formula; space group; system; theory; remark; result
Mg3Y3Pt2Al; P-62m; (10-10) surface, 6.4 Å film; r²SCAN+SOC; doubtful; density of states within about 0.2 eV of the Fermi level 0.656 states/eV per atom
Y5ScAl4 (110); P4/mmm; slab thickness = 10.1 Å; WC; -; density of states within about 0.2 eV of the Fermi level 0.985 states/eV per atom
Sc4BBrCl4; C2/m; (010) surface, 5.3 Å film; r2SCAN; -; density of states within about 0.2 eV of the Fermi level 0.638 states/eV per atom
TiAgIn (100); C2/m; slab thickness = 14.3 Å; HSE12; -; "density of states within about 0.2 eV of the Fermi level 0.278 states/eV per atom; spin polarisation near the Fermi level -4.90 %; largest spin moment on one atom 1.524 μB"
Pd2NiAu; P4/mmm; (110) surface, 7.9 Å film; r2SCAN; -; "density of states within about 0.2 eV of the Fermi level 0.686 states/eV per atom; spin polarisation near the Fermi level -63.20 %; largest spin moment on one atom 1.291 μB"
PtCu (001); I41/amd; slab thickness = 15.2 Å; TM; -; density of states within about 0.2 eV of the Fermi level 1.029 states/eV per atom
RuPdGa2; -; thin film exposing the (110) face, ≈9-Å-thick layer; HSE06; -; density of states within about 0.2 eV of the Fermi level 0.285 states/eV per atom
MnCoTe2; P-4m2; sheet, 2 layers; LDA; doubtful; "density of states within about 0.2 eV of the Fermi level 1.140 states/eV per atom; spin polarisation near the Fermi level 7.11 %; largest spin moment on one atom 2.801 μB"